Calculated properties

- VCo2Pt (Pmmn): r2SCAN meta-GGA (remark: the magnetic order is undecided) maximum magnetic moment on an individual atom 1.56 μB, μ_0M_s 0.00 T, modulus of the electron spin polarization P(E_F) 0.00 %
- TaFe2Ca2N5 (Pnma, #62): r2SCAN meta-GGA maximum magnetic moment on an individual atom 3.05 μB, μ_0M_s 0.00 T, energy change from FM to the most stable non-FM ordering -411 meV per magnetic atom
- WCo3N5 (P3m1, #156): r2SCAN meta-GGA maximum magnetic moment on an individual atom 1.33 μB, μ_0M_s 0.00 T, modulus of the electron spin polarization P(E_F) 0.00 %, energy change from FM to the most stable non-FM ordering -10 meV per magnetic atom
- Al2FeMnTh (I-4m2, #119): r2SCAN meta-GGA maximum magnetic moment on an individual atom 3.66 μB, μ_0M_s 0.16 T, modulus of the electron spin polarization P(E_F) 65 %, energy change from FM to the most stable non-FM ordering -61 meV per magnetic atom